At the DFT-PBE level, tetragonal SnCoBaS4 (No. 82) shows a maximum local spin moment of 2.232 Bohr magnetons.
At the HSE03 level, tetragonal NbRuBa2O6 (No. 123) (uniaxially strained by +1% along [110]) shows a maximum local spin moment of 0.836 Bohr magnetons.
According to LDA+U, Cd2MnS3 (Imm2) (+2.25% uniaxial strain along [010]) has a maximum local spin moment of 4.451 Bohr magnetons.
According to DFT-PBEsol, an isolated sheet of CrCl3 has a maximum local spin moment of 2.631 Bohr magnetons.